Simulation summary

Os (#194), free-standing (0001) slab, 0.86 nm thick,, 4 atomic layers, 300 K, current along [1-100]; PBEsol on rescaled r2SCAN geometries (remark: not checked against measurements); ballistic conductance divided by width (G_b/W): 16.3 G₀/nm; area-specific ballistic conductance G_bal/A: 1.46 ×10¹⁵ S/m²; ballistic conductance per area normalized to the bulk value: 1.29; conductivity relative to bulk at the same constant relaxation time: 1.11
WC (P-6m2), free-standing 0.99 nm thick (0001) film, 7 atomic layers, both faces W-terminated, 300 K, current along [11-20]; r²SCAN (remark: not checked against measurements); Sharvin conductance per unit width with E_F shifted by -0.2 eV: 6.44 G₀/nm; Sharvin conductance per unit width with E_F shifted by -0.1 eV: 6.42 G₀/nm; Sharvin conductance per unit width with E_F shifted by +0.1 eV: 5.43 G₀/nm; Sharvin conductance per unit width with E_F shifted by +0.2 eV: 4.52 G₀/nm
NiAl (#221), free-standing (110) slab, 0.81 nm thick,, 4 atomic layers, 300 K, current along [001]; PBEsol on rescaled r2SCAN geometries (remark: not checked against measurements); Sharvin conductance per unit width with E_F shifted by -0.2 eV: 11.0 G₀/nm; Sharvin conductance per unit width with E_F shifted by -0.1 eV: 11.0 G₀/nm; Sharvin conductance per unit width with E_F shifted by +0.1 eV: 10.2 G₀/nm; Sharvin conductance per unit width with E_F shifted by +0.2 eV: 10.0 G₀/nm
CoSi₂ (#225), free-standing (111) slab, 3.07 nm thick,, 30 atomic layers, both faces Si-terminated and cut 0.77 Å above the next Co layer, with 8.2 H atoms/nm² adsorbed in an ordered layer on the top face, 300 K, current along [1-21]; RPBE on rescaled r2SCAN geometries (remark: not checked against measurements); ballistic conductance divided by width (G_b/W): 27.3 G₀/nm; area-specific ballistic conductance G_bal/A: 0.681 ×10¹⁵ S/m²; ballistic conductance per area normalized to the bulk value: 0.853; conductivity relative to bulk at the same constant relaxation time: 0.709; ballistic conductance normalised by that of the bare film for the same transport direction: 0.922
Mo (#229), free-standing (111) slab, 0.46 nm thick,, 5 atomic layers, 300 K, current along [1-21]; r²SCAN (remark: not checked against measurements; very sensitive to the Fermi level); Sharvin conductance per unit width with E_F shifted by -0.2 eV: 3.79 G₀/nm; Sharvin conductance per unit width with E_F shifted by -0.1 eV: 4.40 G₀/nm; Sharvin conductance per unit width with E_F shifted by +0.1 eV: 0.955 G₀/nm; Sharvin conductance per unit width with E_F shifted by +0.2 eV: 1.21 G₀/nm
TaP (#109), free-standing (100) slab, 0.66 nm thick,, 4 atomic layers, 300 K, current along [001]; PBEsol on rescaled r2SCAN geometries (remark: not checked against measurements); ballistic conductance divided by width (G_b/W): 1.96 G₀/nm; area-specific ballistic conductance G_bal/A: 0.229 ×10¹⁵ S/m²; ballistic conductance per area normalized to the bulk value: 9.50; conductivity relative to bulk at the same constant relaxation time: 7.03
CoAl (#221), free-standing (110) slab, 1.2 nm thick,, 6 atomic layers, with 8.9 Cl atoms/nm² adsorbed in an ordered layer on the top face, 300 K, current along [001]; PBEsol (remark: not checked against measurements; the adsorbed atoms are so close that they probably repel and overlap); Sharvin conductance per unit width with E_F shifted by -0.2 eV: 14.0 G₀/nm; Sharvin conductance per unit width with E_F shifted by -0.1 eV: 11.4 G₀/nm; Sharvin conductance per unit width with E_F shifted by +0.1 eV: 8.11 G₀/nm; Sharvin conductance per unit width with E_F shifted by +0.2 eV: 7.78 G₀/nm
Cu (#225), free-standing (110) slab, 5.06 nm thick,, 40 atomic layers, 300 K, current along [001]; r²SCAN (remark: not checked against measurements); ballistic conductance divided by width (G_b/W): 64.4 G₀/nm; area-specific ballistic conductance G_bal/A: 0.987 ×10¹⁵ S/m²; ballistic conductance per area normalized to the bulk value: 0.892; conductivity relative to bulk at the same constant relaxation time: 0.819